formula & system & method & remark & ²H QCC (C_Q) [MHz] & quadrupolar asymmetry parameter ηQ \\
\hline
amorphous Ga-Zn oxide (Ga:Zn = 2:1) & H atom (of a hydroxyl; nearest O at 0.976 and 2.01 Å; its O has Ga at 2.00 Å (which has 5 O), Ga at 2.14 Å (5 O), Zn at 2.15 Å (4 O)) at interstitial H (charge -1; as a hydroxyl; nearest metals Ga at 2.5 Å, Zn at 2.6 Å, Ga at 2.7 Å, Zn at 2.7 Å and Zn at 2.9 Å) & r2SCAN & such values missed their lab check, which had only other elements; a learned potential made the glass; metals trap two of the electrons; includes a lasting rearrangement of the glass & 0.259 & 0.02 \\
amorphous In-Zn oxide (In:Zn = 1:2) & H atom (of a hydroxyl; nearest O at 0.968 and 1.97 Å; its O has Zn at 2.07 Å (which has 5 O), Zn at 2.13 Å (4 O), In at 2.36 Å (6 O)) at interstitial H (charge +1; as a hydroxyl; nearest metals Zn at 2.5 Å, Zn at 2.5 Å, Zn at 2.7 Å, Zn at 2.7 Å and In at 2.8 Å) & HSE06 on r²SCAN geometries & such values missed their lab check, which had only other elements; a learned potential made the glass & 0.290 & 0.05 \\
a-InGaZnO (In:Ga:Zn = 3:1:1) & H atom (neighbours Zn at 1.70 Å (which has 3 O), Zn at 1.81 Å (3 O), In at 2.17 Å (5 O); nearest O at 2.57 and 2.86 Å) at an O vacancy holding one H (charge -1; as H on metal; the missing O was bonded to 2 In and 2 Zn; nearest metals Zn at 1.8 Å, Zn at 1.9 Å, In at 2.1 Å, In at 2.6 Å and Zn at 3.7 Å) & r2SCAN & such values missed their lab check, which had only other elements; a learned potential made the glass; it may ionize in a larger cell; metals trap two of the electrons, and in HSE06 such forms are almost never as stable as charge +1 & 0.046 & 0.85 \\
a-Ga-Zn-O (cation ratio Ga:Zn = 1:2) & H atom (neighbours Ga at 1.52 Å (which has 3 O); nearest O at 2.26 and 2.76 Å) at interstitial H (charge -1; as H on metal; nearest metals Ga at 1.5 Å, Ga at 2.6 Å, Zn at 2.9 Å, Zn at 3.0 Å and Ga at 3.1 Å) & HSE06 on r²SCAN geometries & such values missed their lab check, which had only other elements; a learned potential made the glass; usually not the lowest form at this charge; includes a lasting rearrangement of the glass & 0.081 & 0.10 \\